Relaxed structures from a DFT study of the reaction O-H* + MgCp2 → O-Mg(C5H5)* + CpH (first ligand exchange) on hydroxylated α-Al2O3(0001), with 5.1 terminal OH and 5.1 bridging OH per nm²

They can include metastable forms, forms that only their symmetry keeps from distorting, and reference structures, such as a clean host or a free molecule. Many lattices were held, and may come from another functional. Learned potentials proposed many of the starting structures, and made any amorphous part.

A slab (56 Al, 5 C, 32 H, 1 Mg and 98 O atoms), relaxed in r2SCAN+rVV10 with the first 56 atoms held:
192
Lattice="12.5758 0 0 -6.2879 10.891 0 0 0 30" pbc="T T F"
H 12.078 0.426 6
H 7.579 1.984 6.002
H 3.086 3.545 6.004
H -1.402 5.098 6.001
H 6.686 6.653 6.001
H 2.189 8.203 6
H -2.3 9.76 6
O 7.993 1.371 6.608
O 3.509 2.935 6.607
O -0.982 4.489 6.608
O 7.103 6.043 6.608
O 2.608 7.594 6.608
O -1.886 9.149 6.608
O 6.199 10.703 6.608
H 1.772 1.181 8.071
H 9.855 2.739 8.071
H 5.36 4.297 8.069
H 0.868 5.855 8.068
H -3.622 7.409 8.069
H 4.464 8.963 8.069
H -0.028 10.52 8.068
Al 7.934 1.521 8.303
Al 3.443 3.078 8.303
Al -1.048 4.633 8.303
Al 7.036 6.189 8.303
Al 2.545 7.744 8.303
Al -1.947 9.3 8.302
Al 6.138 10.855 8.303
O 1.209 1.086 8.858
O 9.293 2.642 8.858
O 4.803 4.198 8.859
O 0.311 5.755 8.858
O -4.18 7.31 8.858
O 3.904 8.866 8.857
O -0.588 10.422 8.857
O 10.981 0.625 9.012
O 3.784 1.529 9.037
O 6.489 2.181 9.012
O -0.707 3.085 9.038
O 1.997 3.737 9.011
O 7.378 4.64 9.038
O -2.493 5.293 9.012
O 2.887 6.196 9.038
O 5.591 6.848 9.012
O -1.605 7.752 9.038
O 1.1 8.405 9.012
O 6.479 9.307 9.038
O -3.392 9.96 9.012
O 1.988 10.864 9.038
Al 5.336 1.127 9.858
Al 0.844 2.683 9.858
Al 8.929 4.239 9.858
Al 4.438 5.794 9.858
Al -0.054 7.351 9.858
Al -4.545 8.906 9.858
Al 3.539 10.462 9.858
Al 2.732 0.521 10.201
Al 10.811 2.077 10.2
Al 6.325 3.631 10.197
Al 1.831 5.19 10.2
Al -2.658 6.746 10.199
Al 5.426 8.298 10.204
Al 0.937 9.855 10.201
O 4.302 0.077 11.1
O 6.741 0.538 11.111
O 9.608 0.953 11.129
O -0.192 1.64 11.1
O 2.247 2.108 11.123
O 5.109 2.52 11.123
O 7.899 3.191 11.083
O 10.342 3.668 11.117
O 0.617 4.076 11.144
O 3.4 4.754 11.095
O 5.841 5.221 11.117
O 8.714 5.64 11.125
O -1.086 6.311 11.1
O 1.356 6.77 11.134
O 4.216 7.187 11.147
O 7.002 7.862 11.098
O -3.134 8.337 11.134
O -0.27 8.742 11.145
O 2.512 9.407 11.104
O 4.949 9.878 11.134
O -4.765 10.302 11.145
Al 8.066 1.554 11.946
Al 3.581 3.124 11.937
Al 7.174 6.222 11.939
Al 12.555 0.007 11.956
Al -0.922 4.683 11.957
Al 2.679 7.779 11.967
Al -1.806 9.339 11.97
Al 5.399 1.028 12.445
Al 8.995 4.135 12.445
Al 0.898 2.598 12.453
Al 4.513 5.695 12.461
Al 0.013 7.261 12.462
Al -4.473 8.822 12.459
Al 3.607 10.361 12.465
O 6.711 2.017 13.234
O 9.196 2.488 13.248
O 7.465 4.771 13.226
O 8.36 0.064 13.272
O 11.222 0.482 13.293
O 1.071 0.966 13.313
O 3.851 1.629 13.252
O -0.641 3.186 13.294
O 2.224 3.61 13.28
O 4.684 4.071 13.304
O -2.264 5.156 13.284
O 0.173 5.628 13.321
O 2.975 6.295 13.3
O 5.828 6.726 13.289
O 8.285 7.199 13.317
O -1.521 7.87 13.286
O 1.346 8.261 13.299
O 6.568 9.415 13.284
O -3.147 9.842 13.311
O -0.712 10.295 13.328
O 3.788 8.723 13.351
Al 2.641 0.541 14.185
Al 10.715 2.076 14.208
Al 6.317 3.593 14.245
Al 1.733 5.187 14.214
Al -2.725 6.754 14.214
Al 5.367 8.292 14.231
Al 0.871 9.855 14.21
Al 8.127 1.499 14.544
Al 3.629 3.034 14.503
Al 7.26 6.145 14.514
Al -0.894 4.57 14.566
Al 2.757 7.679 14.58
Al -1.726 9.286 14.59
Al -6.241 10.81 14.554
O 5.135 2.67 15.348
O 7.698 3.027 15.343
O 7.003 0.39 15.406
O 9.69 1.058 15.361
O 2.479 1.978 15.378
O 0.674 4.179 15.384
O 6.126 5.096 15.363
O 8.794 5.739 15.388
O 1.587 6.634 15.428
O -2.882 8.217 15.426
O -0.173 8.836 15.394
O 5.197 9.743 15.421
O -4.669 10.424 15.383
O 10.507 3.546 15.453
O 3.244 4.619 15.548
O -1.234 6.182 15.527
O 4.307 7.248 15.469
O 6.885 7.748 15.532
O -0.324 1.514 15.577
O 2.401 9.277 15.579
O 4.284 0.007 15.676
Al 8.901 4.079 16.001
Al 5.657 1.219 16.102
Al 1.038 2.629 16.102
Al 4.667 5.64 16.063
Al 0.123 7.278 16.114
Al -4.339 8.871 16.108
Al 3.745 10.418 16.114
H 11.651 1.436 16.339
H 2.686 4.468 16.329
H -1.845 6.081 16.274
H 6.325 7.637 16.316
H 1.798 9.205 16.337
H -2.681 10.862 16.369
O 8.319 4.074 17.683
O 4.994 5.155 17.729
O 5.856 1.792 17.758
O 1.073 2.835 17.801
O -0.021 7.342 17.818
O -4.474 8.98 17.81
O 3.714 10.574 17.816
H 1.409 2.174 18.407
Mg 6.422 3.706 18.41
H 0.321 6.67 18.407
H -3.988 8.42 18.415
H 4.275 10.071 18.405
H 6.132 1.217 18.478
H 8.844 4.304 18.454
H 4.533 5.44 18.523
C 7.43 4.551 20.544
C 6.228 2.608 20.604
H 8.454 2.566 20.589
C 7.536 3.139 20.574
H 4.231 3.603 20.638
C 5.309 3.686 20.581
C 6.058 4.889 20.552
H 8.253 5.256 20.557
H 5.658 5.895 20.583
H 5.969 1.559 20.686

A slab (56 Al, 5 C, 32 H, 1 Mg and 98 O atoms), relaxed in r2SCAN+rVV10 with the first 56 atoms held:
192
Lattice="12.5758 0 0 -6.2879 10.891 0 0 0 30" pbc="T T F"
H 12.078 0.426 6
H 7.579 1.984 6.002
H 3.086 3.545 6.004
H -1.402 5.098 6.001
H 6.686 6.653 6.001
H 2.189 8.203 6
H -2.3 9.76 6
O 7.993 1.371 6.608
O 3.509 2.935 6.607
O -0.982 4.489 6.608
O 7.103 6.043 6.608
O 2.608 7.594 6.608
O -1.886 9.149 6.608
O 6.199 10.703 6.608
H 1.772 1.181 8.071
H 9.855 2.739 8.071
H 5.36 4.297 8.069
H 0.868 5.855 8.068
H -3.622 7.409 8.069
H 4.464 8.963 8.069
H -0.028 10.52 8.068
Al 7.934 1.521 8.303
Al 3.443 3.078 8.303
Al -1.048 4.633 8.303
Al 7.036 6.189 8.303
Al 2.545 7.744 8.303
Al -1.947 9.3 8.302
Al 6.138 10.855 8.303
O 1.209 1.086 8.858
O 9.293 2.642 8.858
O 4.803 4.198 8.859
O 0.311 5.755 8.858
O -4.18 7.31 8.858
O 3.904 8.866 8.857
O -0.588 10.422 8.857
O 10.981 0.625 9.012
O 3.784 1.529 9.037
O 6.489 2.181 9.012
O -0.707 3.085 9.038
O 1.997 3.737 9.011
O 7.378 4.64 9.038
O -2.493 5.293 9.012
O 2.887 6.196 9.038
O 5.591 6.848 9.012
O -1.605 7.752 9.038
O 1.1 8.405 9.012
O 6.479 9.307 9.038
O -3.392 9.96 9.012
O 1.988 10.864 9.038
Al 5.336 1.127 9.858
Al 0.844 2.683 9.858
Al 8.929 4.239 9.858
Al 4.438 5.794 9.858
Al -0.054 7.351 9.858
Al -4.545 8.906 9.858
Al 3.539 10.462 9.858
Al 2.732 0.521 10.204
Al 10.813 2.078 10.195
Al 6.321 3.635 10.199
Al 1.835 5.187 10.2
Al -2.661 6.745 10.203
Al 5.429 8.297 10.207
Al 0.935 9.854 10.196
O 4.298 0.078 11.102
O 6.737 0.54 11.107
O 9.61 0.957 11.118
O -0.187 1.638 11.095
O 2.253 2.107 11.128
O 5.107 2.519 11.13
O 7.893 3.199 11.081
O 10.339 3.671 11.111
O 0.625 4.078 11.136
O 3.407 4.749 11.101
O 5.844 5.219 11.13
O 8.707 5.64 11.14
O -1.087 6.308 11.099
O 1.353 6.769 11.124
O 4.221 7.187 11.142
O 7.003 7.861 11.114
O -3.138 8.331 11.142
O -0.275 8.741 11.143
O 2.513 9.406 11.09
O 4.954 9.88 11.13
O -4.765 10.297 11.153
Al 8.063 1.56 11.922
Al -0.919 4.675 11.945
Al 2.682 7.776 11.948
Al 12.559 0.009 11.958
Al 3.585 3.122 11.957
Al 7.168 6.222 11.974
Al -1.811 9.339 11.969
Al 5.396 1.035 12.447
Al 0.915 2.594 12.447
Al 8.984 4.151 12.447
Al 3.609 10.363 12.444
Al 4.52 5.688 12.475
Al 0.007 7.255 12.455
Al -4.478 8.81 12.478
O 8.362 0.07 13.232
O 6.708 2.027 13.237
O 9.193 2.499 13.219
O 11.223 0.482 13.279
O 1.074 0.963 13.317
O 3.856 1.626 13.274
O -0.625 3.196 13.254
O 2.234 3.603 13.285
O 4.692 4.061 13.336
O 7.461 4.77 13.271
O -2.264 5.161 13.286
O 0.183 5.626 13.313
O 2.97 6.297 13.275
O 5.831 6.723 13.302
O -1.525 7.86 13.289
O 1.344 8.263 13.275
O 3.784 8.743 13.331
O 6.557 9.41 13.312
O -3.152 9.835 13.323
O -0.72 10.29 13.313
O 8.28 7.186 13.362
Al 10.731 2.092 14.149
Al 2.64 0.537 14.204
Al 1.753 5.184 14.208
Al -2.726 6.733 14.243
Al 5.348 8.296 14.237
Al 0.868 9.854 14.158
Al 6.303 3.599 14.311
Al 8.119 1.52 14.484
Al 3.644 3.029 14.544
Al -0.861 4.579 14.54
Al 2.745 7.686 14.547
Al 7.25 6.126 14.579
Al -1.728 9.267 14.583
Al 6.324 10.814 14.568
O 7.041 0.374 15.342
O 9.685 1.105 15.305
O 2.482 1.974 15.403
O 5.14 2.621 15.413
O 7.704 3.016 15.361
O -2.015 3.527 15.381
O 0.692 4.181 15.378
O 6.078 5.109 15.432
O 1.591 6.634 15.403
O 4.292 7.298 15.393
O -2.883 8.2 15.435
O -0.164 8.832 15.372
O -4.68 10.42 15.391
O -0.322 1.528 15.537
O 8.793 5.682 15.47
O -1.223 6.176 15.531
O 5.156 9.788 15.475
O 3.263 4.629 15.551
O 6.878 7.75 15.585
O 2.385 9.268 15.559
O -1.995 10.868 15.682
Al 8.981 3.984 16.008
Al 3.656 10.465 16.05
Al 5.704 1.145 16.102
Al 1.033 2.631 16.104
Al 4.622 5.742 16.117
Al 0.139 7.279 16.108
Al -4.333 8.873 16.123
H 11.626 1.506 16.278
H 2.692 4.543 16.333
H -1.82 6.051 16.287
H 1.717 9.235 16.265
H 6.32 7.635 16.372
H -2.632 10.779 16.408
O 9.495 0.029 17.699
O 8.896 3.404 17.699
O 6.306 1.271 17.756
O 0.942 2.753 17.808
O 4.509 5.873 17.819
O 0.026 7.364 17.811
O -4.37 9.05 17.824
H 1.269 2.078 18.402
H 9.444 3.78 18.394
H 4.964 5.283 18.419
H 0.513 6.778 18.391
H -3.904 8.467 18.423
H 5.763 1.498 18.515
Mg 8.251 1.579 18.451
H 3.388 10.388 18.48
H 6.514 0.041 20.61
C 8.71 0.39 20.571
C 7.342 0.738 20.595
C 9.472 1.586 20.576
H 10.553 1.655 20.593
C 7.251 2.152 20.613
C 8.568 2.672 20.612
H 2.815 10.271 20.61
H 6.341 2.736 20.68
H 8.833 3.721 20.671

A slab (56 Al, 5 C, 32 H, 1 Mg and 98 O atoms), relaxed in r2SCAN+rVV10 with the first 56 atoms held:
192
Lattice="12.5758 0 0 -6.2879 10.891 0 0 0 30" pbc="T T F"
H 12.078 0.426 6
H 7.579 1.984 6.002
H 3.086 3.545 6.004
H -1.402 5.098 6.001
H 6.686 6.653 6.001
H 2.189 8.203 6
H -2.3 9.76 6
O 7.993 1.371 6.608
O 3.509 2.935 6.607
O -0.982 4.489 6.608
O 7.103 6.043 6.608
O 2.608 7.594 6.608
O -1.886 9.149 6.608
O 6.199 10.703 6.608
H 1.772 1.181 8.071
H 9.855 2.739 8.071
H 5.36 4.297 8.069
H 0.868 5.855 8.068
H -3.622 7.409 8.069
H 4.464 8.963 8.069
H -0.028 10.52 8.068
Al 7.934 1.521 8.303
Al 3.443 3.078 8.303
Al -1.048 4.633 8.303
Al 7.036 6.189 8.303
Al 2.545 7.744 8.303
Al -1.947 9.3 8.302
Al 6.138 10.855 8.303
O 1.209 1.086 8.858
O 9.293 2.642 8.858
O 4.803 4.198 8.859
O 0.311 5.755 8.858
O -4.18 7.31 8.858
O 3.904 8.866 8.857
O -0.588 10.422 8.857
O 10.981 0.625 9.012
O 3.784 1.529 9.037
O 6.489 2.181 9.012
O -0.707 3.085 9.038
O 1.997 3.737 9.011
O 7.378 4.64 9.038
O -2.493 5.293 9.012
O 2.887 6.196 9.038
O 5.591 6.848 9.012
O -1.605 7.752 9.038
O 1.1 8.405 9.012
O 6.479 9.307 9.038
O -3.392 9.96 9.012
O 1.988 10.864 9.038
Al 5.336 1.127 9.858
Al 0.844 2.683 9.858
Al 8.929 4.239 9.858
Al 4.438 5.794 9.858
Al -0.054 7.351 9.858
Al -4.545 8.906 9.858
Al 3.539 10.462 9.858
Al 2.732 0.521 10.204
Al 10.813 2.078 10.195
Al 6.321 3.635 10.199
Al 1.835 5.187 10.2
Al -2.661 6.746 10.203
Al 5.429 8.297 10.207
Al 0.935 9.854 10.196
O 4.298 0.077 11.103
O 6.737 0.54 11.107
O 9.61 0.957 11.118
O -0.187 1.638 11.095
O 2.253 2.107 11.129
O 5.107 2.519 11.13
O 7.893 3.199 11.081
O 10.339 3.671 11.11
O 0.625 4.078 11.136
O 3.407 4.749 11.101
O 5.844 5.219 11.13
O 8.707 5.64 11.139
O -1.087 6.309 11.098
O 1.353 6.769 11.124
O 4.221 7.187 11.142
O 7.003 7.862 11.114
O -3.137 8.331 11.142
O -0.275 8.741 11.143
O 2.513 9.406 11.09
O 4.954 9.88 11.13
O -4.765 10.297 11.153
Al 8.063 1.56 11.921
Al -0.919 4.675 11.944
Al 2.682 7.776 11.947
Al 12.559 0.009 11.958
Al 3.585 3.122 11.958
Al 7.168 6.222 11.973
Al -1.812 9.338 11.97
Al 5.396 1.034 12.447
Al 0.916 2.595 12.447
Al 8.984 4.152 12.447
Al 3.609 10.363 12.444
Al 4.52 5.688 12.475
Al 0.007 7.255 12.455
Al -4.478 8.811 12.478
O 8.362 0.07 13.232
O 6.708 2.027 13.237
O 9.193 2.498 13.218
O 11.223 0.482 13.28
O 1.074 0.963 13.318
O 3.857 1.626 13.275
O -0.624 3.195 13.254
O 2.235 3.603 13.286
O 4.692 4.061 13.337
O 7.461 4.77 13.27
O -2.265 5.161 13.285
O 0.183 5.625 13.311
O 2.971 6.297 13.274
O 5.831 6.723 13.301
O -1.524 7.861 13.291
O 1.344 8.263 13.274
O 3.784 8.743 13.33
O 6.557 9.411 13.313
O -3.152 9.835 13.323
O -0.72 10.29 13.315
O 8.281 7.186 13.361
Al 10.73 2.091 14.148
Al 2.64 0.538 14.201
Al 1.754 5.184 14.207
Al -2.725 6.734 14.242
Al 5.348 8.296 14.236
Al 0.869 9.853 14.159
Al 6.303 3.599 14.311
Al 8.119 1.52 14.484
Al 3.645 3.029 14.547
Al -0.861 4.579 14.538
Al 2.744 7.686 14.545
Al 7.25 6.126 14.578
Al -1.728 9.268 14.587
Al 6.325 10.814 14.57
O 7.041 0.374 15.342
O 9.685 1.104 15.307
O 2.482 1.974 15.404
O 5.142 2.621 15.417
O 7.705 3.018 15.358
O -2.014 3.527 15.379
O 0.692 4.181 15.377
O 6.078 5.11 15.431
O 1.592 6.634 15.402
O 4.291 7.299 15.391
O -2.883 8.201 15.437
O -0.163 8.831 15.376
O -4.677 10.42 15.392
O -0.321 1.527 15.54
O 8.793 5.683 15.467
O -1.225 6.175 15.527
O 5.157 9.787 15.475
O 3.265 4.629 15.554
O 6.877 7.749 15.581
O 2.383 9.268 15.553
O -1.992 10.87 15.686
Al 8.982 3.986 16.004
Al 3.656 10.462 16.047
Al 5.708 1.145 16.108
Al 1.032 2.632 16.104
Al 4.624 5.744 16.116
Al 0.139 7.275 16.107
Al -4.335 8.871 16.124
H 11.623 1.507 16.277
H 2.692 4.544 16.335
H -1.817 6.051 16.286
H 1.716 9.237 16.26
H 6.322 7.632 16.372
H -2.647 10.802 16.398
O 9.489 0.015 17.698
O 8.898 3.41 17.694
O 6.319 1.263 17.76
O 0.945 2.766 17.807
O 4.521 5.887 17.818
O 0.018 7.332 17.811
O -4.393 9.032 17.826
Mg 8.267 1.584 18.449
H 1.251 2.086 18.407
H 9.454 3.778 18.387
H 4.983 5.305 18.42
H 0.494 6.726 18.38
H -3.927 8.452 18.427
H 5.781 1.487 18.525
H 3.417 10.383 18.477
H 10.133 0.169 20.603
C 7.918 0.447 20.601
C 9.278 0.834 20.571
C 7.136 1.629 20.626
C 9.338 2.248 20.557
C 8.01 2.739 20.598
H 10.244 2.842 20.567
H 7.717 3.781 20.62
H 1.252 10.325 20.641
H 6.057 1.672 20.719

A slab (56 Al, 5 C, 32 H, 1 Mg and 98 O atoms), relaxed in r2SCAN+rVV10 with the first 56 atoms held:
192
Lattice="12.5758 0 0 -6.2879 10.891 0 0 0 30" pbc="T T F"
H 12.078 0.426 6.001
H 7.579 1.984 6.002
H 3.086 3.545 6.004
H -1.402 5.098 6.001
H 6.686 6.653 6.001
H 2.189 8.203 6
H -2.3 9.76 6
O 7.993 1.37 6.608
O 3.509 2.935 6.608
O -0.982 4.489 6.608
O 7.103 6.042 6.608
O 2.608 7.594 6.608
O -1.886 9.149 6.608
O 6.199 10.703 6.608
H 1.772 1.181 8.071
H 9.855 2.739 8.071
H 5.36 4.297 8.069
H 0.868 5.855 8.068
H -3.622 7.409 8.068
H 4.464 8.963 8.068
H -0.028 10.52 8.068
Al 7.934 1.521 8.303
Al 3.443 3.078 8.302
Al -1.048 4.634 8.303
Al 7.036 6.189 8.303
Al 2.545 7.744 8.302
Al -1.947 9.3 8.302
Al 6.138 10.856 8.303
O 1.209 1.086 8.858
O 9.294 2.642 8.858
O 4.803 4.198 8.859
O 0.311 5.755 8.858
O -4.18 7.31 8.858
O 3.904 8.866 8.857
O -0.588 10.422 8.856
O 10.981 0.625 9.012
O 3.784 1.529 9.038
O 6.489 2.181 9.012
O -0.707 3.085 9.038
O 1.997 3.737 9.012
O 7.378 4.64 9.038
O -2.493 5.293 9.012
O 2.887 6.196 9.038
O 5.591 6.848 9.012
O -1.605 7.752 9.038
O 1.1 8.405 9.012
O 6.479 9.307 9.038
O -3.392 9.96 9.012
O 1.988 10.864 9.038
Al 5.336 1.127 9.858
Al 0.844 2.683 9.858
Al 8.929 4.239 9.858
Al 4.438 5.794 9.858
Al -0.054 7.351 9.858
Al -4.545 8.906 9.858
Al 3.54 10.462 9.858
Al 2.731 0.523 10.199
Al 10.816 2.079 10.201
Al 6.32 3.633 10.2
Al 1.832 5.188 10.202
Al -2.656 6.741 10.198
Al 5.424 8.3 10.198
Al 0.934 9.855 10.2
O 4.3 0.079 11.098
O 6.746 0.551 11.122
O 9.605 0.964 11.145
O -0.188 1.637 11.1
O 2.252 2.102 11.122
O 5.111 2.512 11.134
O 7.894 3.195 11.1
O 10.335 3.661 11.125
O 0.624 4.075 11.135
O 3.401 4.753 11.098
O 5.846 5.225 11.122
O 8.707 5.632 11.14
O -1.083 6.301 11.098
O 1.353 6.774 11.125
O 4.219 7.195 11.14
O 6.994 7.861 11.104
O -3.141 8.32 11.117
O -0.272 8.741 11.129
O 2.51 9.42 11.103
O 4.951 9.886 11.132
O -4.771 10.295 11.134
Al 12.565 0.009 11.949
Al -1.808 9.327 11.944
Al 8.062 1.565 11.955
Al 3.572 3.12 11.965
Al -0.905 4.672 11.955
Al 7.167 6.224 11.956
Al 2.676 7.78 11.956
Al 5.394 1.035 12.446
Al -4.486 8.802 12.441
Al 0.914 2.588 12.464
Al 8.995 4.144 12.453
Al 4.493 5.701 12.458
Al 0.026 7.243 12.467
Al 3.602 10.381 12.454
O 8.353 0.083 13.291
O 11.222 0.497 13.286
O 1.112 0.948 13.314
O 3.857 1.65 13.285
O 6.72 2.038 13.288
O 9.166 2.515 13.319
O -0.631 3.198 13.265
O 2.212 3.569 13.295
O 4.699 4.052 13.255
O 7.453 4.75 13.273
O -2.258 5.157 13.277
O 0.207 5.624 13.339
O 2.969 6.337 13.266
O 5.824 6.727 13.305
O 8.26 7.18 13.323
O -1.519 7.859 13.261
O 1.338 8.281 13.287
O 3.781 8.762 13.329
O 6.572 9.418 13.3
O -3.175 9.801 13.255
O -0.698 10.288 13.28
Al 2.708 0.492 14.181
Al 10.754 2.093 14.215
Al 6.228 3.635 14.185
Al -2.726 6.732 14.187
Al 5.338 8.324 14.195
Al 0.851 9.855 14.205
Al 1.812 5.171 14.321
Al -0.846 4.588 14.541
Al -1.755 9.282 14.54
Al -6.238 10.863 14.542
Al 8.124 1.475 14.557
Al 3.604 3.074 14.578
Al 7.224 6.137 14.561
Al 2.749 7.706 14.553
O 6.957 0.438 15.448
O 9.688 1.084 15.392
O 5.19 2.629 15.387
O -2.018 3.547 15.405
O 0.643 4.227 15.445
O 3.239 4.631 15.355
O 6.067 5.091 15.414
O 8.779 5.738 15.387
O 1.597 6.694 15.438
O 4.319 7.312 15.417
O -2.884 8.16 15.37
O -0.205 8.867 15.383
O 5.209 9.777 15.426
O -4.707 10.435 15.432
O -2.201 10.826 15.404
O -0.272 1.583 15.488
O 2.477 1.945 15.545
O 7.751 3.076 15.524
O -1.234 6.192 15.517
O 2.378 9.317 15.543
O 6.911 7.735 15.65
Al 5.386 0.988 15.965
Al 4.497 5.64 15.988
Al -4.294 8.848 16.038
Al 9.101 4.181 16.099
Al 0.118 7.305 16.093
Al 3.737 10.421 16.108
H 11.697 1.459 16.231
Al 1.152 2.851 16.349
H 7.12 3.003 16.257
H -1.789 6.095 16.309
H 6.176 7.697 16.285
H 1.805 9.223 16.323
Mg 2.832 0.446 16.988
H 0.402 0.226 17.59
O 4.703 0.945 17.626
O 2.38 3.575 17.646
H 3.103 4.271 17.587
H -1.041 2.536 17.652
O 4.276 5.427 17.719
O -3.919 9.429 17.669
O 8.989 4.255 17.81
O -0.077 7.35 17.8
O 3.626 10.534 17.811
C 0.624 1.093 18.203
C -0.097 2.35 18.162
H -3.299 8.922 18.202
H 4.922 1.584 18.306
H 5.024 5.269 18.296
H 9.349 3.574 18.379
H 0.458 6.795 18.367
H 4.01 9.911 18.426
H 2.053 3.53 18.564
C 1.422 1.094 19.355
C 0.236 3.043 19.36
H -0.168 4.006 19.649
H 2.063 0.282 19.68
C 1.185 2.299 20.06
H 1.66 2.588 20.989

A slab (56 Al, 5 C, 32 H, 1 Mg and 98 O atoms), relaxed in r2SCAN+rVV10 with the first 56 atoms held:
192
Lattice="12.5758 0 0 -6.2879 10.891 0 0 0 30" pbc="T T F"
H 12.078 0.426 6.001
H 7.579 1.984 6.002
H 3.086 3.545 6.004
H -1.402 5.098 6.001
H 6.686 6.653 6.001
H 2.189 8.203 6
H -2.3 9.76 6
O 7.993 1.37 6.608
O 3.509 2.935 6.608
O -0.982 4.489 6.608
O 7.103 6.042 6.608
O 2.608 7.594 6.608
O -1.886 9.149 6.608
O 6.199 10.703 6.608
H 1.772 1.181 8.071
H 9.855 2.739 8.071
H 5.36 4.297 8.069
H 0.868 5.855 8.068
H -3.622 7.409 8.068
H 4.464 8.963 8.068
H -0.028 10.52 8.068
Al 7.934 1.521 8.303
Al 3.443 3.078 8.302
Al -1.048 4.634 8.303
Al 7.036 6.189 8.303
Al 2.545 7.744 8.302
Al -1.947 9.3 8.302
Al 6.138 10.856 8.303
O 1.209 1.086 8.858
O 9.294 2.642 8.858
O 4.803 4.198 8.859
O 0.311 5.755 8.858
O -4.18 7.31 8.858
O 3.904 8.866 8.857
O -0.588 10.422 8.856
O 10.981 0.625 9.012
O 3.784 1.529 9.038
O 6.489 2.181 9.012
O -0.707 3.085 9.038
O 1.997 3.737 9.012
O 7.378 4.64 9.038
O -2.493 5.293 9.012
O 2.887 6.196 9.038
O 5.591 6.848 9.012
O -1.605 7.752 9.038
O 1.1 8.405 9.012
O 6.479 9.307 9.038
O -3.392 9.96 9.012
O 1.988 10.864 9.038
Al 5.336 1.127 9.858
Al 0.844 2.683 9.858
Al 8.929 4.239 9.858
Al 4.438 5.794 9.858
Al -0.054 7.351 9.858
Al -4.545 8.906 9.858
Al 3.54 10.462 9.858
Al 2.728 0.52 10.193
Al 10.815 2.08 10.203
Al 6.323 3.632 10.198
Al 1.83 5.189 10.197
Al -2.658 6.742 10.202
Al 5.425 8.301 10.204
Al 0.939 9.855 10.206
O 4.306 0.074 11.087
O 6.754 0.548 11.129
O 9.615 0.961 11.149
O -0.202 1.635 11.101
O 2.243 2.098 11.095
O 5.117 2.514 11.119
O 7.899 3.194 11.1
O 10.335 3.666 11.126
O 0.612 4.079 11.122
O 3.403 4.756 11.086
O 5.848 5.224 11.117
O 8.706 5.632 11.142
O -1.087 6.31 11.101
O 1.351 6.778 11.125
O 4.221 7.2 11.143
O 6.994 7.861 11.109
O -3.141 8.321 11.124
O -0.272 8.744 11.144
O 2.517 9.415 11.115
O 4.952 9.885 11.148
O -4.773 10.284 11.143
Al 3.566 3.113 11.93
Al 7.167 6.223 11.948
Al -1.818 9.336 11.939
Al 12.561 0.007 11.971
Al 8.082 1.568 11.956
Al -0.909 4.678 11.954
Al 2.676 7.773 11.963
Al 5.409 1.041 12.438
Al 0.891 2.594 12.436
Al 9.007 4.131 12.467
Al 4.493 5.694 12.454
Al 0.025 7.255 12.468
Al -4.498 8.808 12.456
Al 3.616 10.373 12.475
O 1.091 0.94 13.245
O 3.871 1.633 13.229
O 2.205 3.578 13.225
O 4.706 4.044 13.231
O 8.363 0.082 13.293
O 6.731 2.047 13.279
O 9.189 2.518 13.338
O -0.636 3.206 13.271
O 7.455 4.739 13.282
O -2.264 5.177 13.287
O 0.199 5.638 13.324
O 2.97 6.347 13.253
O 5.823 6.701 13.298
O 8.267 7.184 13.329
O -1.522 7.858 13.287
O 1.349 8.296 13.297
O 6.549 9.399 13.338
O -3.151 9.807 13.268
O -0.71 10.302 13.309
O 11.206 0.467 13.36
O 3.81 8.774 13.406
Al 2.665 0.528 14.124
Al 6.219 3.636 14.197
Al -2.74 6.742 14.217
Al 0.856 9.877 14.201
Al 1.804 5.165 14.283
Al 5.368 8.257 14.262
Al 10.818 2.092 14.357
Al 8.12 1.511 14.531
Al 3.619 3.066 14.511
Al -0.864 4.616 14.529
Al 7.213 6.101 14.541
Al -1.735 9.255 14.535
Al 0.055 0.009 14.584
Al 2.762 7.695 14.571
O 2.503 1.926 15.334
O 3.203 4.595 15.29
O -4.659 10.42 15.319
O 6.981 0.442 15.422
O 9.628 1.137 15.429
O 5.179 2.628 15.351
O -2.019 3.595 15.427
O 0.633 4.225 15.404
O 6.03 5.1 15.442
O 8.765 5.753 15.404
O 1.59 6.684 15.418
O -2.879 8.211 15.445
O -0.185 8.877 15.388
O -0.282 1.541 15.513
O 7.735 3.099 15.536
O -1.233 6.217 15.538
O 4.297 7.263 15.462
O -2.115 10.845 15.49
O 6.883 7.689 15.551
O 2.421 9.325 15.616
O 5.279 9.749 15.617
Al 1.035 2.636 15.921
Al 4.413 5.564 16.049
Al -4.364 8.868 15.99
Al 3.743 10.504 16.049
Al 5.496 1.08 16.07
Al 9.097 4.193 16.124
Al 0.138 7.314 16.101
H -2.729 10.81 16.241
H 7.144 3.016 16.303
H -1.778 6.092 16.332
H 6.456 7.36 16.37
H 1.799 9.225 16.356
H 2.403 3.942 17.525
O 1.844 3.111 17.615
O -4.817 9.26 17.643
O 3.898 5.127 17.671
Mg 5.778 9.481 17.694
O 5.224 1.162 17.767
O 9.059 4.137 17.835
O 0.044 7.435 17.81
O 4.056 10.458 17.789
H 2.513 2.453 17.864
H 6.435 5.855 17.995
H 9.971 0.193 18.411
H 5.535 0.491 18.375
H 8.515 4.708 18.377
H 0.507 6.809 18.369
H 4.28 7.46 18.403
H -4.65 8.653 18.395
H 4.355 5.331 18.488
C 6.375 6.701 18.674
C 5.267 7.576 18.841
C 7.375 7.082 19.591
H 8.343 6.611 19.717
C 5.612 8.506 19.872
C 6.905 8.187 20.326
H 4.936 9.225 20.321
H 7.445 8.702 21.11
